HSE06 hybrid DFT gives Cs4AgIBr2 [P2/m] a computed band-gap energy of 2.5 eV.
r²SCAN+rVV10 gives AlSiAsSe [P3m1] a computed band-gap energy of 1.1 eV.